| crystal | space group | theory | remark | total magnetic moment per atom [Bohr magnetons per atom] |
|---|---|---|---|---|
| HoNbO3 | P2_1, No. 4 | r²SCAN+U | 4f moments left out | 0.00 |
| Lu3BiMo2O12 | P2_1/c, No. 14 | r²SCAN+U | - | 0.00 |
| Ti10CuGa2Sb5 | Cm, No. 8 | r²SCAN+rVV10 | - | 0.00 |
| MgZnO2 | R-3m, No. 166 | DFT (r2SCAN) | - | 0.00 |
| Co8Ni | I4/mmm, No. 139 | DFT (r2SCAN) | - | 1.73 |
| Li4WO5 | P-1, No. 2 | r²SCAN+U | - | 0.00 |
| KZr5N6 | R-3m | DFT (r2SCAN) | the magnetic order is undecided | 0.04 |
| Ba8O7 | Fm-3m, No. 225 | r²SCAN+rVV10 | the magnetic order is undecided | 0.07 |
| Ti2CN | P4/mmm, No. 123 | DFT (r2SCAN) | - | 0.00 |
| LiGa6Si | Cmc2_1, No. 36 | r²SCAN+rVV10 | - | 0.00 |
| HfSBr | R3m | optB86b-vdW | the magnetic order is undecided | 0.17 |
| Cs2LiScF6 | Fm-3m, No. 225 | DFT (r2SCAN) | - | 0.00 |
| HfNb3C4 | P-3m1, No. 164 | DFT (r2SCAN) | - | 0.00 |
| Ti3Nb2Fe4CuAs5 | I-4m2 | DFT (r2SCAN) | - | 0.00 |
| Sn3RuS4 | P6_3mc, No. 186 | DFT (r2SCAN) | - | 0.00 |
| Hf3SiO8 | I-42m, No. 121 | DFT (r2SCAN) | - | 0.00 |
| SrZn2N2 | P-3m1 | hybrid DFT (HSE06) | - | 0.00 |
| C8H8BNF2 | P21 | r²SCAN+D4 | - | 0.00 |
| CsAu2In3 | R-3m, No. 166 | DFT (r2SCAN) | - | 0.00 |
| TiO2 | P321, No. 150 | hybrid DFT (HSE06) | - | 0.00 |
| GaSe | I4/mcm, No. 140 | HSE06+D3 | - | 0.00 |
| CdZnI4 | P-43n, No. 218 | DFT (r2SCAN) | - | 0.00 |
| KAcS2 | I4_1/amd, No. 141 | r²SCAN+rVV10 | - | 0.00 |
| Hg2GaSCl2 | C2/m, No. 12 | HSEsol | - | 0.00 |
| Lu2CrSbO7 | Imma | r²SCAN+U | the magnetic order is undecided | 0.27 |
| SrMn(CO3)2 | P63/m | r²SCAN+U | - | 0.00 |
| HgGe2O5 | Pbam, No. 55 | hybrid DFT (HSE06) | - | 0.00 |
| SnB4S7 | Pmn2_1, No. 31 | DFT (r2SCAN) | - | 0.00 |
| Y2ReO5 | I4/m, No. 87 | DFT (r2SCAN) | - | 0.00 |
| Na6SrCaFe4(PO4)6 | R-3, No. 148 | r²SCAN+U | - | 0.00 |
| Co2Pt6BeSi3 | F-43m, No. 216 | DFT (r2SCAN) | - | 0.00 |
| Fe2CoPt | P4/mmm | DFT (r2SCAN) | - | 0.00 |